Calculated properties

Mg3SSe2 (space group Immm) | DFT (PBEsol) | calculated bandgap energy 2.0 eV
zinc monoselenide (space group P6422) | DFT (r2SCAN) | calculated bandgap energy 1.2 eV; vs measured: ZnSe (sphalerite, F-43m): band gap = 2.58 eV (at Γ)
ScPdCuSn (space group F-43m) | DFT (r2SCAN) | calculated bandgap energy 0.0 eV
HgZnSeS (space group Cc), +2.4% [010] uniaxial strain | hybrid DFT (HSE06) | calculated bandgap energy 1.1 eV
LaLuScAu3 (space group I4/mmm) | hybrid DFT (HSE06) | calculated bandgap energy 0.0 eV
Zr2SSeTe2 (space group Pm) | optB88-vdW | calculated bandgap energy 0.0 eV
MoVP (space group P-62m) | MGGAC | calculated bandgap energy 0.0 eV
RbYSe2 (space group R-3m), in the RbScSe2 lattice | DFT (PBEsol) | calculated bandgap energy 1.4 eV